Relaxed structures from a DFT study of an As vacancy near the interface of pseudomorphic Al0.25Ga0.75As on GaAs(001)

They can include metastable forms and reference structures, such as a clean host or a free molecule. Learned potentials proposed many of the starting structures, and made any amorphous part.

A periodic cell (Al24As191Ga168, charge +1), relaxed in HSE06:
383
Lattice="11.3359 11.3359 0 -11.3359 11.3359 0 0 0 34.0223" pbc="T T T"
As -1.42 4.244 0.688
As -4.258 7.073 0.688
As 1.413 7.074 0.693
As -7.08 9.908 0.681
As -1.419 9.908 0.691
As 4.25 9.911 0.693
As -9.922 12.742 0.69
As -4.247 12.738 0.683
As 1.413 12.74 0.69
As 7.073 12.738 0.682
As -7.082 15.579 0.691
As -1.412 15.571 0.682
As 4.243 15.572 0.682
As -4.251 18.409 0.691
As 1.408 18.388 0.67
As -1.417 21.246 0.687
Ga -0.002 2.827 2.111
Ga -2.837 5.661 2.112
Ga 2.835 5.659 2.114
Ga -5.67 8.494 2.111
Ga -0.002 8.495 2.116
Ga 5.669 8.493 2.114
Ga -8.498 11.324 2.106
Ga -2.834 11.327 2.114
Ga 2.831 11.328 2.115
Ga 8.496 11.326 2.107
Ga -5.663 14.158 2.108
Ga 0 14.159 2.114
Ga 5.661 14.16 2.108
Ga -2.829 16.99 2.108
Ga 2.83 16.991 2.107
Ga 0 19.816 2.099
As 1.414 4.245 3.527
As -1.42 7.077 3.529
As 4.251 7.078 3.529
As -4.254 9.912 3.528
As 1.414 9.913 3.531
As 7.082 9.913 3.528
As -7.083 12.744 3.524
As -1.418 12.745 3.53
As 4.249 12.745 3.53
As 9.915 12.744 3.522
As -4.25 15.579 3.526
As 1.414 15.579 3.528
As 7.079 15.579 3.524
As -1.417 18.41 3.525
As 4.247 18.411 3.523
As 1.415 21.241 3.516
Ga -0.001 5.663 4.948
Ga -2.836 8.497 4.948
Ga 2.834 8.497 4.949
Ga -5.669 11.33 4.947
Ga 5.667 11.331 4.949
Ga -8.501 14.163 4.943
Ga -2.834 14.165 4.948
Ga 2.832 14.165 4.949
Ga 8.5 14.164 4.943
Ga -5.666 16.997 4.947
Ga 0 16.998 4.948
Ga 5.665 16.998 4.945
Ga -2.833 19.831 4.944
Ga 2.832 19.831 4.943
Ga 0 22.662 4.938
Ga -0.001 11.332 4.951
As -1.42 4.246 6.362
As -4.254 7.081 6.363
As 1.415 7.082 6.364
As -7.088 9.914 6.361
As -1.42 9.915 6.366
As 4.25 9.916 6.366
As -9.921 12.746 6.357
As -4.253 12.75 6.364
As 7.084 12.75 6.364
As 1.415 12.751 6.367
As -7.086 15.582 6.362
As -1.418 15.584 6.366
As 4.249 15.584 6.365
As -4.251 18.417 6.363
As 1.416 18.418 6.364
As -1.417 21.25 6.361
Ga 0 2.83 7.779
Ga -2.835 5.666 7.781
Ga 2.834 5.666 7.782
Ga -5.67 8.5 7.782
Ga -0.001 8.501 7.783
Ga 5.669 8.5 7.783
Ga -8.503 11.334 7.78
Ga -2.835 11.335 7.784
Ga 2.834 11.335 7.785
Ga 8.503 11.334 7.781
Ga -5.668 14.168 7.783
Ga 0 14.17 7.786
Ga 5.668 14.169 7.783
Ga -2.834 17.003 7.784
Ga 2.833 17.003 7.784
Ga 0 19.837 7.782
As -1.417 1.417 9.199
As 1.415 4.249 9.197
As -4.252 4.252 9.201
As -7.087 7.086 9.202
As -1.419 7.085 9.199
As 4.25 7.085 9.2
As -9.92 9.92 9.201
As -4.254 9.919 9.201
As 1.415 9.92 9.201
As 7.086 9.92 9.201
As -7.087 12.753 9.199
As -1.419 12.754 9.202
As 4.25 12.754 9.202
As -4.252 15.588 9.201
As 1.416 15.59 9.204
As -1.417 18.423 9.202
Ga 0 0.003 10.619
Ga -2.833 2.836 10.617
Ga 2.833 2.836 10.618
Ga -5.668 5.671 10.619
Ga 0 5.669 10.616
Ga 5.668 5.67 10.619
Ga -8.503 8.506 10.621
Ga -2.835 8.504 10.617
Ga 2.834 8.504 10.617
Ga 8.503 8.505 10.621
Ga -5.67 11.339 10.619
Ga 0 11.339 10.618
Ga 5.669 11.339 10.619
Ga -2.835 14.173 10.62
Ga 2.835 14.174 10.62
Ga 0 17.01 10.623
As 1.416 1.422 12.038
As -1.418 4.255 12.036
As 4.249 4.255 12.037
As -4.252 7.09 12.037
As 1.416 7.089 12.034
As 7.084 7.089 12.038
As -7.087 9.925 12.04
As -1.419 9.923 12.036
As 4.25 9.923 12.036
As 9.92 9.925 12.041
As -4.254 12.758 12.038
As 1.416 12.758 12.037
As 7.085 12.758 12.038
As -1.419 15.593 12.04
As 4.251 15.593 12.04
As 1.415 18.429 12.044
Ga 0.001 2.842 13.454
Ga -2.833 5.675 13.453
Ga 2.833 5.674 13.453
Ga -5.667 8.509 13.455
Ga 0 8.508 13.451
Ga 5.668 8.508 13.454
Ga -8.503 11.344 13.458
Ga -2.835 11.342 13.453
Ga 2.835 11.342 13.453
Ga 8.503 11.344 13.457
Ga -5.67 14.177 13.457
Ga 0 14.176 13.454
Ga 5.671 14.178 13.456
Ga -2.836 17.011 13.458
Ga 2.836 17.012 13.458
Ga 0.001 19.85 13.464
As -1.416 1.429 14.876
As -4.248 4.261 14.876
As 1.416 4.261 14.874
As -7.083 7.095 14.878
As -1.417 7.094 14.872
As 4.249 7.094 14.872
As -9.918 9.935 14.886
As -4.252 9.928 14.874
As 1.416 9.927 14.871
As 7.084 9.927 14.873
As -7.088 12.764 14.879
As -1.419 12.761 14.873
As 4.251 12.761 14.873
As -4.255 15.596 14.877
As 1.416 15.595 14.874
As -1.421 18.431 14.879
Ga 0.001 0.024 16.302
Ga -2.828 2.849 16.295
Ga 2.831 2.848 16.295
Ga -5.661 5.682 16.293
Ga 0.002 5.681 16.288
Ga 5.662 5.679 16.293
Ga -8.496 8.515 16.297
Ga -2.833 8.513 16.289
Ga 2.832 8.511 16.288
Ga 8.498 8.514 16.295
Ga -5.669 11.346 16.291
Ga -0.001 11.344 16.286
Ga 5.669 11.346 16.287
Ga -2.837 14.178 16.29
Ga 2.836 14.18 16.288
Ga 0 17.012 16.29
As 1.411 1.45 17.729
As -1.412 4.272 17.716
As 4.243 4.269 17.717
As -4.244 7.099 17.717
As 1.415 7.098 17.711
As 7.075 7.098 17.716
As -7.078 9.933 17.719
As -1.418 9.933 17.709
As 4.25 9.931 17.706
As 9.92 9.932 17.712
As -4.255 12.764 17.712
As 1.415 12.762 17.706
As 7.088 12.763 17.707
As -1.42 15.597 17.709
As 4.255 15.598 17.707
As 1.417 18.431 17.709
Ga -2.821 5.69 19.137
Ga 2.825 5.684 19.137
Ga -5.653 8.52 19.138
Ga -0.002 8.517 19.123
Ga 5.655 8.516 19.132
Ga -2.838 11.346 19.126
Ga 2.832 11.346 19.118
Ga -8.505 11.353 19.123
Ga 8.509 11.356 19.124
Ga -5.675 14.182 19.124
Ga -0.004 14.175 19.12
Ga 5.679 14.188 19.119
Ga -2.84 17.015 19.122
Ga 2.842 17.02 19.119
Ga 0.001 19.849 19.125
Ga 0.006 2.885 19.158
As -4.245 4.269 20.547
As -7.078 7.096 20.547
As -9.919 9.93 20.544
As 1.413 9.937 20.546
As 7.09 9.929 20.543
As -7.095 12.772 20.546
As -1.422 12.765 20.548
As 4.259 12.762 20.538
As -4.262 15.605 20.545
As 1.411 15.604 20.535
As -1.416 18.425 20.544
As -1.408 1.435 20.55
As 1.401 4.327 20.607
As -1.404 7.109 20.567
As 4.234 7.106 20.565
As -4.235 9.935 20.57
Al 5.694 11.365 21.944
Ga 2.855 14.205 21.931
Al 0.006 0.012 21.956
Ga -2.813 2.867 21.958
Ga 2.824 2.858 21.961
Al -5.655 5.688 21.957
Al 5.654 5.68 21.96
Ga -8.502 8.511 21.958
Ga -2.804 8.521 21.999
Ga 2.778 8.492 21.981
Ga 8.508 8.51 21.959
Al -5.683 11.348 21.953
Al -0.031 11.321 21.954
Ga -2.851 14.18 21.956
Al -0.002 17.012 21.96
Al 0.017 5.785 22.061
As 1.375 12.79 23.344
As 1.415 1.427 23.376
As -1.399 4.285 23.389
As 4.229 4.285 23.384
As -4.248 7.101 23.383
As 7.085 7.085 23.373
As -7.086 9.927 23.375
As -1.385 9.938 23.443
As 4.278 9.894 23.357
As -4.29 12.779 23.365
As 7.105 12.768 23.372
As -1.421 15.591 23.37
As 4.26 15.605 23.374
As 1.415 18.423 23.372
As -1.405 21.261 23.371
As 1.346 7.283 23.564
Ga 3.058 11.581 24.553
Ga 0.004 2.845 24.795
Ga -2.8 5.718 24.795
Ga 2.776 5.699 24.771
Ga -5.671 8.514 24.799
Ga 5.716 8.52 24.809
Ga -8.506 11.341 24.791
Ga -2.87 11.361 24.76
Ga 8.528 11.351 24.784
Ga -5.695 14.188 24.796
Ga -0.027 14.185 24.816
Ga 5.712 14.212 24.774
Ga -2.832 17.004 24.795
Ga 2.833 17.014 24.792
Ga 0.006 19.842 24.793
Ga 0.096 8.906 25.194
As -1.406 1.423 26.217
As -4.227 4.283 26.219
As 1.415 4.26 26.22
As -7.087 7.085 26.212
As 4.283 7.057 26.178
As -1.384 7.15 26.222
As -9.919 9.922 26.213
As -4.25 9.921 26.213
As 7.124 9.924 26.214
As -1.399 12.697 26.193
As -7.088 12.752 26.214
As 4.284 12.78 26.238
As -4.233 15.565 26.208
As 1.416 15.589 26.208
As -1.407 18.414 26.209
Al 0.034 11.027 27.324
Ga -2.832 2.834 27.628
Ga 2.83 2.828 27.628
Al -0.032 5.661 27.604
Ga -2.871 8.463 27.646
Al -11.332 11.335 27.628
Al -5.674 11.325 27.621
Al 5.704 11.32 27.612
Ga -2.812 14.128 27.628
Ga 2.786 14.146 27.637
Al -5.636 16.971 27.64
Al 0.002 16.998 27.628
Al 5.643 16.987 27.626
Ga -2.808 19.826 27.637
Ga 2.83 19.835 27.63
Ga 3.059 8.249 27.866
As 1.364 12.573 28.873
As -1.421 4.252 29.048
As -7.088 9.916 29.043
As -1.402 9.892 28.988
As -9.921 12.748 29.046
As -4.252 12.734 29.034
As 7.081 12.748 29.042
As -7.076 15.575 29.043
As -1.404 15.56 29.026
As 4.229 15.558 29.034
As -4.233 18.401 29.042
As 1.414 18.411 29.042
As -1.405 21.254 29.047
As 1.373 7.045 29.077
As -4.29 7.057 29.055
As 4.275 9.941 29.06
Ga -2.816 11.319 30.431
Ga 2.787 11.335 30.446
Ga 0.003 14.065 30.372
Ga -0.004 2.826 30.461
Ga 2.853 5.631 30.49
Ga -2.851 5.657 30.465
Ga -5.686 8.49 30.469
Ga -0.029 8.516 30.477
Ga 5.7 8.468 30.483
Ga -8.504 11.328 30.464
Ga 8.506 11.33 30.46
Ga -5.658 14.152 30.466
Ga 5.654 14.159 30.462
Ga -2.816 16.975 30.465
Ga 2.823 16.983 30.46
Ga 0.006 19.828 30.466
As 1.4 15.518 31.822
As 1.409 4.237 31.89
As -1.425 7.07 31.88
As 4.256 7.073 31.888
As -4.242 9.906 31.86
As 1.412 9.907 31.885
As 7.09 9.915 31.883
As -7.079 12.739 31.88
As -1.409 12.722 31.862
As 4.233 12.73 31.86
As 9.918 12.745 31.882
As -4.247 15.574 31.88
As 7.072 15.574 31.881
As -1.408 18.401 31.877
As 4.239 18.4 31.881
As 1.415 21.249 31.884
Al -0.005 5.663 33.301
Ga -2.84 8.493 33.299
Ga 2.832 8.492 33.307
Al -5.657 11.32 33.287
Al -0.004 11.323 33.303
Al 5.653 11.323 33.29
Ga -8.496 14.155 33.303
Ga -2.824 14.151 33.288
Ga 2.824 14.154 33.287
Ga 8.495 14.16 33.299
Al -5.659 16.988 33.303
Al 0.006 16.957 33.266
Al 5.66 16.992 33.299
Ga -2.827 19.818 33.299
Ga 2.829 19.823 33.299
Al -0.001 22.663 33.297

A periodic cell (Al24As191Ga168, net moment 1 μB), relaxed in HSE06:
383
Lattice="11.3359 11.3359 0 -11.3359 11.3359 0 0 0 34.0223" pbc="T T T"
As -1.407 4.251 0.68
As -4.243 7.081 0.68
As 1.423 7.077 0.686
As -7.06 9.915 0.669
As -1.407 9.911 0.683
As 4.258 9.912 0.686
As -9.91 12.744 0.684
As -4.234 12.739 0.674
As 1.423 12.742 0.683
As 7.083 12.742 0.679
As -7.072 15.579 0.686
As -1.404 15.569 0.674
As 4.253 15.577 0.679
As -4.243 18.408 0.686
As 1.418 18.393 0.667
As -1.408 21.245 0.684
Ga 0.008 2.83 2.101
Ga -2.827 5.665 2.103
Ga 2.842 5.66 2.106
Ga -5.659 8.497 2.103
Ga 0.006 8.497 2.108
Ga 5.675 8.493 2.106
Ga -8.483 11.327 2.096
Ga -2.824 11.327 2.106
Ga 2.838 11.329 2.108
Ga 8.504 11.327 2.101
Ga -5.653 14.157 2.1
Ga 0.008 14.159 2.106
Ga 5.67 14.162 2.103
Ga -2.821 16.988 2.1
Ga 2.838 16.994 2.102
Ga 0.008 19.817 2.095
As -1.412 1.411 3.516
As -4.248 4.247 3.519
As 1.422 4.247 3.524
As -7.08 7.078 3.518
As -1.412 7.08 3.525
As 4.257 7.078 3.525
As -9.91 9.908 3.509
As -4.246 9.914 3.524
As 1.421 9.914 3.527
As 7.088 9.913 3.524
As -7.075 12.746 3.521
As -1.411 12.746 3.526
As 4.255 12.747 3.525
As -4.243 15.579 3.521
As 1.421 15.581 3.524
As -1.411 18.41 3.521
Ga -2.83 2.829 4.938
Ga -5.665 5.664 4.941
Ga 0.004 5.664 4.944
Ga -8.497 8.496 4.939
Ga -2.83 8.498 4.944
Ga 2.838 8.497 4.944
Ga -11.329 11.328 4.931
Ga -5.662 11.331 4.944
Ga 0.004 11.332 4.948
Ga 5.672 11.331 4.944
Ga -8.495 14.164 4.939
Ga -2.828 14.164 4.945
Ga 2.837 14.166 4.944
Ga -5.661 16.997 4.942
Ga 0.005 16.997 4.945
Ga -2.828 19.83 4.939
As -1.416 4.247 6.36
As -4.25 7.083 6.362
As 1.419 7.082 6.363
As -7.084 9.915 6.36
As -1.416 9.917 6.365
As 4.253 9.916 6.363
As -9.916 12.747 6.356
As -4.249 12.75 6.364
As 1.419 12.752 6.365
As 7.088 12.751 6.36
As -7.082 15.583 6.361
As -1.415 15.584 6.364
As 4.253 15.586 6.362
As -4.248 18.418 6.361
As 1.42 18.419 6.361
As -1.412 21.252 6.356
Ga 0.002 2.83 7.777
Ga -2.833 5.666 7.78
Ga 2.836 5.665 7.781
Ga -5.668 8.5 7.783
Ga 0.001 8.5 7.783
Ga 5.671 8.5 7.781
Ga -8.501 11.334 7.78
Ga -2.834 11.335 7.785
Ga 2.836 11.335 7.783
Ga 8.506 11.334 7.778
Ga -5.667 14.168 7.783
Ga 0.001 14.169 7.785
Ga 5.67 14.169 7.781
Ga -2.832 17.002 7.783
Ga 2.835 17.004 7.783
Ga 0.002 19.837 7.78
As -1.417 1.417 9.199
As 1.416 4.25 9.198
As -4.252 4.252 9.2
As -7.087 7.087 9.203
As -1.419 7.085 9.2
As 4.251 7.085 9.2
As -9.92 9.92 9.201
As -4.254 9.92 9.203
As 1.416 9.92 9.201
As 7.086 9.92 9.199
As -7.087 12.753 9.201
As -1.419 12.755 9.203
As 4.251 12.755 9.2
As -4.252 15.588 9.201
As 1.416 15.59 9.204
As -1.417 18.423 9.201
Ga -0.002 0.002 10.621
Ga -2.835 2.835 10.619
Ga 2.832 2.835 10.621
Ga -5.669 5.67 10.621
Ga -0.002 5.668 10.619
Ga 5.666 5.67 10.621
Ga -8.505 8.505 10.624
Ga -2.836 8.503 10.621
Ga 2.833 8.503 10.619
Ga 8.501 8.505 10.621
Ga -5.672 11.338 10.624
Ga -0.002 11.338 10.621
Ga 5.668 11.338 10.619
Ga -2.837 14.173 10.623
Ga 2.833 14.173 10.621
Ga -0.002 17.009 10.625
As 1.412 1.421 12.041
As -1.421 4.255 12.039
As 4.246 4.255 12.039
As -4.255 7.088 12.041
As 1.413 7.089 12.037
As 7.081 7.09 12.039
As -7.092 9.925 12.046
As -1.421 9.923 12.039
As 4.248 9.923 12.037
As 9.915 9.924 12.041
As -4.257 12.759 12.042
As 1.413 12.758 12.039
As 7.082 12.757 12.039
As -1.422 15.593 12.042
As 4.248 15.592 12.041
As 1.412 18.429 12.046
Ga -0.005 2.84 13.46
Ga -2.838 5.672 13.46
Ga 2.829 5.674 13.458
Ga -5.672 8.506 13.462
Ga -0.004 8.507 13.458
Ga 5.663 8.508 13.458
Ga -8.511 11.343 13.467
Ga -2.839 11.341 13.459
Ga 2.83 11.34 13.458
Ga 8.497 11.342 13.461
Ga -5.675 14.177 13.463
Ga -0.004 14.175 13.459
Ga 5.665 14.175 13.461
Ga -2.841 17.011 13.463
Ga 2.83 17.009 13.462
Ga -0.006 19.848 13.468
As -1.425 1.426 14.88
As -4.255 4.257 14.881
As 1.41 4.261 14.878
As -7.09 7.091 14.882
As -1.422 7.093 14.877
As 4.242 7.094 14.877
As -9.931 9.933 14.892
As -4.257 9.926 14.879
As 1.411 9.926 14.876
As 7.076 9.927 14.878
As -7.095 12.765 14.883
As -1.424 12.761 14.877
As 4.244 12.759 14.877
As -4.262 15.598 14.883
As 1.411 15.593 14.879
As -1.428 18.432 14.883
Ga -0.016 0.019 16.314
Ga -2.839 2.841 16.304
Ga 2.824 2.849 16.304
Ga -5.672 5.674 16.302
Ga -0.005 5.68 16.298
Ga 5.655 5.682 16.303
Ga -8.508 8.51 16.302
Ga -2.838 8.51 16.298
Ga 2.826 8.511 16.299
Ga 8.488 8.513 16.304
Ga -5.675 11.345 16.296
Ga -0.007 11.344 16.296
Ga 5.658 11.342 16.298
Ga -2.842 14.179 16.297
Ga 2.827 14.175 16.298
Ga -0.008 17.012 16.296
As 1.403 1.444 17.73
As -1.421 4.265 17.718
As 4.233 4.274 17.726
As -4.253 7.093 17.719
As 1.407 7.099 17.719
As 7.063 7.104 17.726
As -7.09 9.93 17.717
As -1.423 9.93 17.716
As 4.239 9.93 17.718
As 9.896 9.934 17.729
As -4.262 12.764 17.714
As 1.407 12.76 17.716
As 7.073 12.759 17.718
As -1.427 15.599 17.714
As 4.245 15.591 17.718
As 1.407 18.427 17.716
Ga -2.833 5.679 19.141
Ga -5.669 8.513 19.135
Ga -0.004 8.521 19.142
Ga -8.512 11.349 19.129
Ga -2.843 11.347 19.132
Ga 2.817 11.341 19.141
Ga -5.682 14.185 19.128
Ga -0.01 14.18 19.132
Ga 5.659 14.172 19.14
Ga -2.849 17.018 19.128
Ga 2.825 17.007 19.134
Ga -0.011 19.849 19.129
Ga -0.006 2.872 19.161
Ga 2.817 5.694 19.155
Ga 5.643 8.519 19.155
Ga 8.47 11.345 19.157
As -7.088 7.089 20.547
As -9.926 9.927 20.547
As -7.099 12.769 20.547
As -1.429 12.766 20.55
As -4.273 15.61 20.548
As -1.43 18.434 20.547
As -1.423 1.425 20.554
As -4.257 4.259 20.551
As 1.393 4.311 20.601
As -1.414 7.099 20.563
As 4.216 7.12 20.588
As -4.252 9.93 20.558
As 1.404 9.934 20.57
As 7.034 9.942 20.595
As 4.241 12.752 20.56
As 1.408 15.589 20.557
Al -0.004 0.006 21.961
Ga -2.838 2.843 21.966
Ga 2.821 2.854 21.966
Al -5.673 5.674 21.964
Al 5.646 5.69 21.965
Ga -8.506 8.506 21.962
Ga -2.826 8.511 21.983
Ga 2.802 8.533 22.039
Ga 8.485 8.514 21.965
Al -5.683 11.347 21.955
Al 5.592 11.339 22.04
Al -0.019 11.355 21.977
Ga -2.852 14.188 21.956
Ga 2.828 14.163 21.98
Al -0.01 17.017 21.955
Al 0.001 5.758 22.051
As 1.411 1.42 23.376
As -1.417 4.264 23.384
As 4.229 4.282 23.386
As -4.257 7.087 23.379
As 7.06 7.104 23.385
As -7.085 9.923 23.375
As -1.411 9.935 23.402
As 9.919 9.925 23.376
As 1.404 12.747 23.399
As -4.283 12.775 23.363
As 7.077 12.756 23.382
As -1.436 15.614 23.364
As 4.25 15.593 23.378
As 1.413 18.42 23.375
As 1.34 7.242 23.536
As 4.117 9.99 23.517
Ga -0.006 2.834 24.793
Ga -2.835 5.675 24.795
Ga 2.773 5.691 24.779
Ga -5.665 8.509 24.799
Ga 5.654 8.56 24.778
Ga -8.505 11.336 24.79
Ga 8.505 11.344 24.793
Ga -2.853 11.36 24.76
Ga -5.687 14.185 24.792
Ga -0.022 14.183 24.762
Ga 5.666 14.174 24.793
Ga -2.845 17.02 24.791
Ga 2.827 17 24.798
Ga 0.001 19.84 24.79
Ga 0.012 8.794 25.11
Ga 2.582 11.321 25.075
As -1.414 1.416 26.217
As 1.415 4.242 26.218
As -4.254 4.257 26.217
As 4.297 7.042 26.176
As -7.084 7.082 26.209
As -1.424 7.088 26.221
As -9.919 9.919 26.212
As -4.236 9.917 26.206
As 7.098 9.921 26.217
As -7.08 12.745 26.21
As -1.349 12.681 26.167
As 4.255 12.761 26.219
As -4.212 15.548 26.206
As 1.419 15.57 26.206
As -1.408 18.415 26.21
Al 0.266 11.033 27.121
Ga -2.835 2.836 27.626
Al -0.024 5.649 27.601
Ga -8.499 8.498 27.625
Ga -2.825 8.488 27.645
Al -11.332 11.333 27.625
Al -5.657 11.32 27.612
Al 5.691 11.358 27.601
Ga -2.77 14.103 27.608
Ga -8.499 14.155 27.624
Ga 2.842 14.152 27.641
Al -5.62 16.957 27.631
Al 0.015 16.991 27.612
Al 5.664 17.003 27.626
Ga -2.817 19.833 27.624
Ga 3.09 8.248 27.863
As -1.28 9.94 28.877
As 1.388 12.597 28.862
As -1.414 4.247 29.049
As -4.261 7.08 29.047
As -7.076 9.915 29.037
As -9.917 12.743 29.044
As -4.224 12.725 29.02
As 7.09 12.75 29.049
As -7.062 15.564 29.037
As -1.389 15.557 29.019
As 4.25 15.589 29.044
As -4.227 18.398 29.037
As 1.42 18.41 29.037
As -1.406 21.252 29.044
As 1.388 7.047 29.06
As 4.292 9.948 29.061
Ga -0.017 8.538 30.436
Ga -2.742 11.303 30.367
Ga 2.794 11.35 30.432
Ga 0.032 14.067 30.359
Ga 0.002 2.823 30.458
Ga 2.864 5.63 30.474
Ga -2.839 5.667 30.458
Ga -5.665 8.497 30.462
Ga 5.708 8.47 30.474
Ga -8.493 11.325 30.457
Ga 8.513 11.333 30.458
Ga -5.636 14.141 30.451
Ga 5.667 14.172 30.457
Ga -2.805 16.97 30.451
Ga 2.837 16.996 30.461
Ga 0.011 19.828 30.457
As -4.199 9.919 31.826
As -1.388 12.722 31.844
As 1.414 15.528 31.821
As -1.408 1.408 31.884
As 1.421 4.237 31.882
As -1.403 7.085 31.859
As 4.265 7.071 31.881
As -9.913 9.912 31.878
As 1.424 9.91 31.87
As 7.099 9.914 31.882
As -7.064 12.736 31.871
As 4.247 12.736 31.857
As -4.236 15.571 31.871
As 7.086 15.583 31.881
As -1.401 18.399 31.87
As 4.255 18.413 31.881
Ga -2.831 2.829 33.294
Al -5.665 5.663 33.295
Al 0.008 5.671 33.285
Ga -8.495 8.493 33.295
Ga -2.824 8.498 33.28
Ga 2.84 8.495 33.292
Al -11.327 11.326 33.294
Al -5.628 11.319 33.264
Al 0.01 11.324 33.288
Al 5.663 11.327 33.284
Ga -2.809 14.144 33.271
Ga -8.482 14.154 33.291
Ga 2.836 14.158 33.279
Al -5.65 16.985 33.292
Al 0.016 16.96 33.261
Ga -2.819 19.817 33.291
